First-principles data

According to r2SCAN, Nd2VCrO6 [P4/mmm] (at 8 GPa) has a net magnetic moment μ of 1.10 μB per atom.
According to optB86b-vdW, vanadium carbide [Fm-3m] (keeping the TaC lattice) has a net magnetic moment μ of 0.00 μB per atom.
At the PBE level, a 2D sheet of Zr2VWSe8 (biaxial strain ε∥ = +3.6%) (remark: not the ground state; doubtful) shows a net magnetic moment μ of 0.16 μB per atom.
According to r2SCAN, iron antimonate [F222] has a net magnetic moment μ of 0.00 μB per atom.
At the PBE level, trichromium silicide [Fm-3m] ((110)-plane biaxial strain: +3%) (remark: doubtful) shows a net magnetic moment μ of 0.50 μB per atom.
According to LDA, TaNbCo4 [R-3m] (spins alternating (11-20) planes) has a net magnetic moment μ of 0.00 μB per atom.
According to PBE+D3(BJ), VSTe [R3m] (at 2 GPa) has a net magnetic moment μ of 0.25 μB per atom.
At the SCAN level, Cr2AgTe4 [Fd-3m] ((001)-plane biaxial strain: +1%) shows a net magnetic moment μ of 0.78 μB per atom.
At the TPSS level, MnFe3N [Pm-3m] shows a net magnetic moment μ of 2.18 μB per atom.
According to PBEsol, CoCu [Fd-3m] has a net magnetic moment μ of 0.80 μB per atom.
According to BLYP, FePtPdNi [Pmmm] ((010)-plane biaxial strain: -1.2%) has a net magnetic moment μ of 1.14 μB per atom.
At the PBE level, CrPbP [P21/c] shows a net magnetic moment μ of 0.72 μB per atom.
According to PBEsol, Hf2ZrV2S10 [R3m] has a net magnetic moment μ of 0.22 μB per atom.
According to PBEsol, Fe7Co [Im-3m] (+2.4% biaxial strain in the (001) plane, other dimensions held) has a net magnetic moment μ of 2.29 μB per atom.
At the PBE level, Ba2CoMoO6 [P4/mmm] shows a net magnetic moment μ of 0.28 μB per atom.
At the r2SCAN+rVV10 level, a 2D sheet of MnSb2F12 (uniaxial strain of -0.75% in the sheet plane, transverse to the shortest primitive vector) shows a net magnetic moment μ of 0.33 μB per atom.
According to LDA, vanadium pentasulfide [Cmmm] has a net magnetic moment μ of 0.10 μB per atom.
At the r2SCAN+D3(BJ) level, Sm3InN [Pm-3m] shows a net magnetic moment μ of 3.33 μB per atom.
At the r2SCAN level, Mn3Co3Pt2 [P4mm] (under uniaxial strain of -1.2% in the [110] direction) (remark: not the ground state) shows a net magnetic moment μ of 2.25 μB per atom.
At the PBE level, CoCd [P-6m2] shows a net magnetic moment μ of 0.73 μB per atom.
According to AM05, CoFe [P4/mmm] (keeping the CoPt lattice) has a net magnetic moment μ of 2.21 μB per atom. Experiment gives unstrained CoFe (ordered CsCl type, Pm-3m) a saturation moment per atom of 2.5 μB (298 K, atomically ordered, approximate value).
At the r2SCAN level, BaMn3Fe4O12 [C2/m] shows a net magnetic moment μ of 0.18 μB per atom.
According to LDA, Mn2Ir4HgGe [R-3m] has a net magnetic moment μ of 1.01 μB per atom.
At the LDA level, Hg4Cr2As3I3 [Pm] (+1.5% biaxial strain in the (100) plane, other dimensions held) shows a net magnetic moment μ of 0.66 μB per atom.